Simulation summary

Task: estimate the DD-RSH-CAM result for Si on F's site in rhombohedral YOF [R-3m] (remark: the host's gap may be too wide).
Answer: acceptor level (0/−1) below Ec 2.61 eV

Q: What does HSE06 hybrid DFT give for Zr adatom on free-standing monolayer h-BN (remark: the conduction band edge is a weakly bound state; such values missed their lab check)?
A: The double donor level (+2/+1) below Ec is 6.75 eV and the donor level (+1/0) below Ec is 3.14 eV.

Q: What does HSE06 (relaxed in HSE06) give for substitutional F on the O site in amorphous Ga-Zn-O (Ga:Zn = 1:5) (averaged over sites) (remark: a learned potential made the glass; not checked against measurements; some of its traps are shallow in r2SCAN, and may ionise in a larger cell)?
A: The transition level (+1/−1) below Ec is -0.40 eV.

Q: What does DD-RSH-CAM give for Cᵢ in ferroelectric TaLiO₃ [R3c] (remark: a lower state may be missing; a charge may not be stable; this method missed its lab check)?
A: The double acceptor level (−1/−2) below Ec is 1.20 eV.

Task: estimate the HSE06 (relaxed in HSE06) result for one F atom replacing one O atom in a-In₂O₃ (at an O position whose bonds to In were 2.12, 2.12, 2.18 and 2.25 Å long before the defect was created) (remark: a learned potential made the glass; not checked against measurements; one site in one model; one of its charges may have a lower form; the ion has left its site, so it's more like an interstitial near a neutral vacancy).
Answer: transition level (+1/−1) below Ec -1.53 eV

Q: What does HSE06 hybrid DFT give for oxygen interstitial (O_i) in amorphous InGaZnO₄ (at a site where it rests at charge 0 as a peroxide ion, with O bonded to Ga at 1.86 Å, and O bonded to Zn at 2.01 Å, In at 2.15 Å) (remark: a learned potential made the glass; not checked against measurements, and a related check on crystals missed; a single hole may be bound too weakly; one site in one model; includes a lasting rearrangement of the glass; a lower form of another sort isn't counted)?
A: The double acceptor level (−1/−2) below Ec is 1.74 eV and the double acceptor level (−1/−2) above Ev is 0.83 eV.

Task: estimate the HSE06 hybrid DFT result for a-In-Zn-O (In:Zn = 2:1) containing an O_i defect (at a site where it rests at charge 0 as a peroxide ion, with O bonded to In at 2.16 Å, In at 2.36 Å, In at 2.43 Å, In at 2.57 Å, and O bonded to In at 2.20 Å, In at 2.31 Å) (remark: a learned potential made the glass; not checked against measurements, and a related check on crystals missed; a single hole may be bound too weakly; one site in one model; a lower form of another sort isn't counted).
Answer: double acceptor level (−1/−2) below Ec 1.06 eV and double acceptor level (−1/−2) above Ev 0.83 eV

Q: What does HSE06 hybrid DFT give for interstitial P in HfSiO4 [I41/amd] (remark: a lower state may be missing; a charge may not be stable; the carriers may be the host's own; the host's gap may be too narrow; this method missed its lab check)?
A: The transition level (−3/−5) below Ec is 0.14 eV.